DFT results

| Compound | Space group | System | Theory | Result |
|---|---|---|---|---|
| Ca4 O5 Zn1 | #79 | +0.5% biaxial strain in the (001) plane | r²SCAN | energy relative to the unstrained structure 0.445 meV atom⁻¹; ⟨σ$_∥$⟩ (tension positive) 1.287 GPa |
| XeC2O4F2 | C2/m | -1.5% biaxial strain in the (100) plane | r²SCAN+D3(BJ) | energy relative to the unstrained structure 0.823 meV atom⁻¹; ⟨σ$_∥$⟩ (tension positive) -0.231 GPa |
| S4 Sn1 Zr1 | #115 | -2% uniaxial strain along [001] | PBEsol | energy relative to the unstrained structure 1.382 meV atom⁻¹; σ$_{uniaxial}$ (tensile > 0) -0.918 GPa |
| C1 Hf6 N5 | #12 | -0.8% uniaxial strain along [010] | MACE-MPA-0 (machine-learned potential) | energy relative to the unstrained structure 0.894 meV atom⁻¹; σ$_{uniaxial}$ (tensile > 0) -3.065 GPa |
| Pd8 Rh1 | #139 | +1.5% biaxial strain in the (001) plane | PET-OMAD-S (machine-learned potential) | energy relative to the unstrained structure 2.464 meV atom⁻¹; ⟨σ$_∥$⟩ (tension positive) 1.787 GPa |
| Cd1 Hg1 S1 Se1 | #156 | -2.4% biaxial strain in the (0001) plane, other dimensions held | Stillinger-Weber (force field) | energy relative to the unstrained structure 13.27 meV atom⁻¹; ⟨σ$_∥$⟩ (tension positive) -3.493 GPa |
| high-temperature tetragonal La$_2$NiO$_4$ | - | +1% biaxial strain in the (001) plane | MACE-MPA-0 (machine-learned potential) | energy relative to the unstrained structure 1.831 meV atom⁻¹; ⟨σ$_∥$⟩ (tension positive) 2.132 GPa |
| As6 Ga4 In3 Sb1 | #8 | -2% biaxial strain in the (001) plane | r²SCAN | energy relative to the unstrained structure 9.004 meV atom⁻¹; ⟨σ$_∥$⟩ (tension positive) -2.781 GPa |
| As1 K2 P1 Si1 | #46 | -2.4% uniaxial strain along [001], other dimensions held | PBEsol | energy relative to the unstrained structure 2.103 meV atom⁻¹; σ$_{uniaxial}$ (tensile > 0) -1.018 GPa |
| ScTaO$_4$ (scandium tantalate) | #4 | +4.5% shear strain between [100] and [010] | CHGNet 0.3.0 (machine-learned potential) | energy relative to the unstrained structure 6.562 meV atom⁻¹; shear component of the stress tensor 4.072 GPa |
| Al2 Ga3 P2 Sb3 | #119 | +4.5% shear strain between [110] and [001] | r²SCAN | energy relative to the unstrained structure 7.888 meV atom⁻¹; shear component of the stress tensor 2.222 GPa |
| In5GaP6 | P3m1 | -1% biaxial strain in the (0001) plane | PBEsol | energy relative to the unstrained structure 2.221 meV atom⁻¹; ⟨σ$_∥$⟩ (tension positive) -1.464 GPa |